Simulation summary

Within DFT-r2SCAN, O(Cl) in K₂ClBr (R3̄m, No. 166) (1-in-7 replacement) is found to have a net μ_spin per cell of 0.997 μ_B and a highest spin moment of any atom of 0.746 μ_B.